Simulation summary

pair of neutral V and I atoms in vacuum, lowest-lying electronic state obtained by scalar-relativistic r²SCAN → E(HOMO) at a distance of 2.2 Å -4.03 eV
clean (111) surface of rhodium, B atom (in BCl2; bonded to 2 Cl, and to 2 Rh of the surface) of reacted BCl3 (split into BCl2 (on Rh) and Cl (on Rh)), areal coverage of 1.01 per square nanometer by PBEsol ΔSCF on r²SCAN+rVV10 geometries (remark: not checked against measurements; other products may be lower) → E<sub>B</sub>(B 1s) + Φ(adsorbate-free surface) − E<sub>B</sub>(B 1s of B bonded to 3 Cl in gas-phase BCl<sub>3</sub>) -4.48 eV
anatase TiO<sub>2</sub>, (Va<sub>Ti</sub>–H<sub>i</sub>) defect complex, charge -3, C1 symmetry, local vibrational mode: the highest of 2, mainly a stretch of O-H by PBEsol at r²SCAN's lattice (remark: rough, as the stretch pulls hard on its neighbours) → harmonic frequency 2835 cm^-1
H-terminated Si(111) (one H per surface Si atom), ordered monolayer of the alkyne C20H38 (Si-H* + R-C≡CH → Si-CH=CHR*, R = octadecyl), 5.21 molecules per square nanometre, with 2 in the computational cell by r²SCAN+rVV10 on rev-vdW-DF2 geometries (remark: this kind of calculation missed its lab check; such changes were mostly too negative) → work function change upon coating (vacuum level shift, no band bending) -1.17 eV